At the GGA-PBEsol level, orthorhombic BaCl2 (space group Pnma) (+1.5% biaxial strain in the (100) plane, other dimensions held) shows a static relative permittivity of 11. Experiment gives unstrained BaCl2 (Pnma) a static permittivity of 11 (anhydrous).
According to r²SCAN, wurtzite boron nitride has a static relative permittivity of 7. When BN (cubic) is measured, the static permittivity is 7.1 (polycrystal, 298 K, hot-pressed compact of crystallites, infrared reflectivity oscillator analysis).
At the GGA-PBEsol level, β-silicon nitride (biaxially strained by -0.8% in the (10-10) plane) shows a static relative permittivity of 8. In experiments on unstrained Si3N4 (P63/m), the static permittivity is 7.9 (ceramic, hot-pressed, at 10 GHz).
At the GGA-PBE level, AlP (aluminum phosphide) (space group F-43m) (with the lattice vectors of AlAs) shows a static relative permittivity of 11. Experimentally, unstrained AlP (zincblende, F-43m) has a static permittivity of 9.8.
According to GGA-PBEsol, delafossite ScCuO2 (space group R-3m) (+0.75% shear, axes [11-20] and [1-100]) has a static relative permittivity of 14.
According to GGA-PBE, GaAl4P5 (space group I-4m2) (-1% biaxial strain in the (001) plane) has a static relative permittivity of 11.
According to GGA-PBEsol, ordered In0.5Al0.5N (space group R-3m) (biaxially strained by -0.5% in the (0001) plane) has a static relative permittivity of 28.
At the GGA-PBEsol level, 4H-ZnS (space group P63mc) shows a static relative permittivity of 9. When ZnS (phase not stated) is measured, the static permittivity is 8.37 (single crystal).